First-principles data

Q: What does PBEsol give for MoRh$_2$W (No. 123)?
A: The E$_{form}$ is -0.19 eV per atom.

Task: estimate the rMS-RPBEl result for molybdenum monophosphide (No. 62) (remark: doubtful: it includes the strain energy of another functional's geometry).
Answer: E$_{form}$ -0.54 eV per atom

Task: estimate the PET-OMAD-S (machine-learned potential) result for Ir$_2$W (No. 12).
Answer: E$_{form}$ -0.24 eV per atom

Task: estimate the HSE06 result for As$_2$Fe$_3$Hf$_2$ (No. 160).
Answer: E$_{form}$ -0.06 eV per atom

Q: What does OFR2 give for CuPtAl3 (P2/m) (1 + 1 superlattice) (remark: doubtful: it includes the strain energy of another functional's geometry)?
A: The E$_{form}$ is -0.61 eV per atom.

Task: estimate the HSE06 result for CoMnZn$_2$ (No. 123) (remark: doubtful: it includes the strain energy of another functional's geometry).
Answer: E$_{form}$ -0.06 eV per atom

Q: What does PBEsol give for Ba$_2$BiH$_2$Mg$_2$Sb (No. 11) ((2,2) superlattice)?
A: The E$_{form}$ is -0.71 eV per atom.

Q: What does RPA@r2SCAN give for CrB-type GeY?
A: The E$_{form}$ is -0.97 eV per atom.

Q: What does TPSS give for AuCuIn$_2$Pt$_4$ (No. 123) ((1,1) superlattice) (remark: doubtful: it includes the strain energy of another functional's geometry)?
A: The E$_{form}$ is -0.35 eV per atom.

Task: estimate the PBEsol result for CaIr$_2$Sr (No. 26).
Answer: E$_{form}$ -0.19 eV per atom

Q: What does PBEsol give for Fe$_8$HfTiZn$_2$ (No. 115) ((2,2) superlattice) (remark: doubtful)?
A: The E$_{form}$ is -0.20 eV per atom.

Q: What does r²SCAN give for CuGaHf (No. 194)?
A: The E$_{form}$ is -0.42 eV per atom.

Q: What does MACE-MPA-0 (machine-learned potential) give for NbPd$_6$Ta (No. 11) ((2,2) superlattice)?
A: The E$_{form}$ is -0.45 eV per atom.

Task: estimate the r2SCAN+D4 result for LiBS2 (I-42d).
Answer: E$_{form}$ -0.99 eV per atom

Task: estimate the LDA result for rock-salt potassium bromide (No. 225).
Answer: E$_{form}$ -2.08 eV per atom
As measured, it has a formation enthalpy of -394 kJ/mol, or -2.04 eV/atom (298 K).

Task: estimate the optB88-vdW result for Au$_2$CaSn$_2$ (No. 12) (remark: doubtful: it includes the strain energy of another functional's geometry).
Answer: E$_{form}$ -0.40 eV per atom

Q: What does r2SCAN+rVV10 give for Cu$_2$Ni$_2$RhTi (No. 115) ((2,2) superlattice)?
A: The E$_{form}$ is -0.24 eV per atom.

Q: What does SevenNet-0 (machine-learned potential) give for CuEuFSe (No. 129)?
A: The E$_{form}$ is -1.98 eV per atom.

Task: estimate the r²SCAN result for As$_2$CuLaNaNi (No. 156) ((1,1) superlattice).
Answer: E$_{form}$ -0.77 eV per atom

Task: estimate the r²SCAN result for AgRuRh2Co2 (Pm) (2 + 2 superlattice) (remark: doubtful: it includes the strain energy of another functional's geometry).
Answer: E$_{form}$ 0.21 eV per atom

Task: estimate the HSE06 result for La$_3$LuO (No. 221).
Answer: E$_{form}$ -1.16 eV per atom

Q: What does WC give for BaSe$_2$Te (No. 113) (remark: doubtful: it includes the strain energy of another functional's geometry)?
A: The E$_{form}$ is -1.08 eV per atom.

Q: What does LDA give for 1T-HfTe2 (P-3m1)?
A: The E$_{form}$ is -0.83 eV per atom.

Task: estimate the PET-OMAD-S (machine-learned potential) result for Ba$_3$SSe$_2$ (No. 164).
Answer: E$_{form}$ -2.05 eV per atom

Q: What does PET-OMAD-S (machine-learned potential) give for Cu2C2N2SeS (Pm) (1 + 1 superlattice)?
A: The E$_{form}$ is 0.22 eV per atom.

Q: What does PET-OMat-S (machine-learned potential) give for AgCeGe (No. 186)?
A: The E$_{form}$ is -0.51 eV per atom.

Q: What does LAK give for CdZr$_3$ (No. 139) (remark: doubtful: it includes the strain energy of another functional's geometry)?
A: The E$_{form}$ is 0.02 eV per atom.

Q: What does HSE06 give for Ba$_2$BrClH$_2$O$_2$ (No. 156) ((2,2) superlattice)?
A: The E$_{form}$ is -2.21 eV per atom.

Q: What does BEEF-vdW give for NNb$_2$Zr (No. 129) (remark: doubtful: it includes the strain energy of another functional's geometry)?
A: The E$_{form}$ is -0.80 eV per atom.

Q: What does MACE-MPA-0 (machine-learned potential) give for L12 MnNi3 (Pm-3m)?
A: The E$_{form}$ is -0.13 eV per atom.

Task: estimate the r²SCAN result for NbWIr6 (P-3m1) (2 + 2 superlattice).
Answer: E$_{form}$ -0.53 eV per atom

Q: What does PET-OMat-S (machine-learned potential) give for HfMn$_2$P$_2$ (No. 139)?
A: The E$_{form}$ is -0.82 eV per atom.